DFT results

Calculations on the aqueous reaction Si(OCH3)(OSiH3)3 + HF → SiF(OCH3)(OSiH3)2 + SiH3(OH) (undissociated molecules at 1 mol/L in pure water, no explicit solvent) with DLPNO-CCSD(T)/CBS//B3LYP-D4 plus ωB97M-V/SMD solvation (remark: checked against only a few measurements; the continuum hydrates HF too weakly) yield a Gibbs free energy of reaction at 25 °C of -27.2 kJ mol⁻¹.
With PBE0-D3(BJ)/SMD//B3LYP-D4, we obtain for the aqueous-phase reaction between H2O2 and Si(OH)(GeH3)(SiH3)2 forming H2O and Si(OH)(SiH3)2(OGeH3) (1 mol dm⁻³ in pure water, undissociated forms, no explicit solvent) (remark: checked against only a few measurements) a Gibbs free energy of reaction at 25 °C of -422.0 kJ mol⁻¹.
With r²SCAN-D4/SMD//B3LYP-D4, we obtain for the aqueous reaction HCl + GeCl2(OH)(OGeH3) → GeH3(OH) + GeCl3(OH) (undissociated molecules at 1 mol/L in pure water, no explicit solvent) (remark: checked against only a few measurements) a Gibbs free energy of reaction at 25 °C of -19.7 kJ mol⁻¹.
With DLPNO-CCSD(T)/CBS//B3LYP-D4 plus ωB97M-V/SMD solvation, we obtain for the aqueous-phase reaction between HCl and Si(OH)3(NHSiH3) forming SiH3(NH2) and SiCl(OH)3 (1 mol dm⁻³ in pure water, undissociated forms, no explicit solvent) (remark: checked against only a few measurements) a Gibbs free energy of reaction at 25 °C of -26.1 kJ mol⁻¹.
With r²SCAN-D4/SMD//B3LYP-D4, we obtain for the aqueous reaction H2O + GeH(OH)(GeH3)2 → GeH4 + GeH(OH)2(GeH3) (undissociated molecules at 1 mol/L in pure water, no explicit solvent) (remark: checked against only a few measurements) a Gibbs free energy of reaction at 25 °C of -17.4 kJ mol⁻¹.
Calculations on the aqueous-phase reaction between SiF2(OSiH3)2 and H2O forming SiH3(OH) and SiF2(OH)(OSiH3) (1 mol dm⁻³ in pure water, undissociated forms, no explicit solvent) with ωB97M-V/C-PCM//B3LYP-D4 (remark: checked against only a few measurements) yield a Gibbs free energy of reaction at 25 °C of 7.0 kJ mol⁻¹.
With LC-ωPBE-D3(BJ)/SMD//B3LYP-D4, we obtain for Si(CH3)3(NHSiH3) + H3PO4 → Si(CH3)3(OP(O)(OH)2) + SiH3(NH2) in water (1 mol dm⁻³ in pure water, undissociated forms, no explicit solvent) (remark: checked against only a few measurements) a Gibbs free energy of reaction at 25 °C of -48.3 kJ mol⁻¹.
With ωB97M-V/C-PCM//B3LYP-D4, we obtain for the aqueous reaction HF + Si(OH)3(OHf(OH)3) → SiF(OH)3 + Hf(OH)4 (undissociated molecules at 1 mol/L in pure water, no explicit solvent) (remark: checked against only a few measurements) a Gibbs free energy of reaction at 25 °C of -16.3 kJ mol⁻¹.